First-principles data

| Crystal | Case | Functional | Remark | Optical transition level for charge 0 → +1 above E_V of 4H-SiC [eV] | E(q = +1, geometry of q = 0) − E(q = +1, relaxed geometry) [eV] | Mass-weighted distortion ΔQ (+1/0) [amu^½ Å] |
|---|---|---|---|---|---|---|
| interstitial H near the interface of SiO2 on the polar faces of 4H-SiC (model 3) | 5.0 Å into the 4H-SiC from interface 1, the Si face, (0001), of 4H-SiC against SiO2, bonded to 1 C + 1 Si at charge +1, bonded to 4 Si at charge -1 | HSE | one site in one model; a metastable level; this method missed its lab check; includes rebonding | -0.24 | 2.81 | 2.9 |